orthorhombic NO2SrW [Pmma, #51]; r2SCAN; total magnetic moment per atom 0.00 Bohr magnetons per atom
orthorhombic NbNiTe5 [Cmcm, #63]; r2SCAN+rVV10; total magnetic moment per atom 0.00 Bohr magnetons per atom
rhombohedral GeLi4PdTe [R3m, #160]; r2SCAN (remark: the magnetic order is undecided); total magnetic moment per atom 0.07 Bohr magnetons per atom
hexagonal B6CMg3 [P6/m, #175]; r2SCAN; total magnetic moment per atom 0.00 Bohr magnetons per atom
CaPrSe2 [P4/mmm]; r2SCAN (remark: 4f moments left out); total magnetic moment per atom 0.00 Bohr magnetons per atom
rhombohedral BeFMgN [R-3m, #166]; rev-vdW-DF2; total magnetic moment per atom 0.00 Bohr magnetons per atom
CuMg3O4 [I4/mmm]; r2SCAN+U+rVV10; total magnetic moment per atom 0.00 Bohr magnetons per atom
LiBe2AlS4 [I-42m]; r2SCAN; total magnetic moment per atom 0.00 Bohr magnetons per atom
Cs2Ba3O [Pmmn]; r2SCAN; total magnetic moment per atom 0.00 Bohr magnetons per atom
rhombohedral MgO3Pt [R-3, #148]; HSE06; total magnetic moment per atom 0.00 Bohr magnetons per atom
monoclinic Cu2In2SSe3 [C2, #5]; r2SCAN; total magnetic moment per atom 0.00 Bohr magnetons per atom
Rb2TaSbO6 [Fm-3m]; r2SCAN; total magnetic moment per atom 0.00 Bohr magnetons per atom
trigonal Po3Se4 [P3_121, #152]; r2SCAN+rVV10; total magnetic moment per atom 0.00 Bohr magnetons per atom
monoclinic N6TiZr5 [C2/m, #12]; r2SCAN; total magnetic moment per atom 0.00 Bohr magnetons per atom
hexagonal K3N3Re [P6_3/m, #176]; r2SCAN (remark: the magnetic order is undecided); total magnetic moment per atom 0.00 Bohr magnetons per atom
Li4CuNb5O10 [P-6m2]; r2SCAN+U; total magnetic moment per atom 0.00 Bohr magnetons per atom